DFT results

scandium indium nitride (Sc4In3N7) (I4/mmm, no. 139)
functional: mBEEF
effective mass of electrons: 0.37 mₑ

potassium sulfide (KS3) (C2, no. 5)
functional: DFT (LDA)
effective mass of electrons: 1.39 mₑ

ScInS2 (R3m)
functional: optB86b-vdW
remark: doubtful: the gap is so narrow that the bands may be inverted
effective mass of electrons: 0.34 mₑ

Li5PO (P4/mmm, no. 123)
functional: HSE12
effective mass of electrons: 0.47 mₑ